Calculated properties

Crystal & Case & Functional & Remark & Result \\
\hline
Pca2_1 Hf$_{0.5}$Zr$_{0.5}$O$_2$ (001) slab in vacuum (6 cation layers) & HCl coverage of 1 per 26 Å² on each side, polar axis along [001], Hf and Zr on alternating planes, faces identified by the as-cut polarization & r²SCAN+rVV10 & not checked against measurements; the film left that phase as it relaxed, and what it became depends on the search; rough, as the bare film leaves this phase & energy change from the bare film (per HCl taken up, negative if favorable) -1.708 eV \\
Pca2_1 ZrO$_2$ (101) slab in vacuum (8 cation layers) & polar c axis, -1.5% in-plane biaxial strain, 1 OH⁻ on the P+ face and 1 H⁺ on the P− face per 36 Å² & one-shot HSE06 on r²SCAN+rVV10 orbitals and geometries & not checked against measurements; rough, as the bare film leaves this phase & energy change from the bare film (per pair of charges put on the faces, taking up H2O, negative if favorable) -2.686 eV \\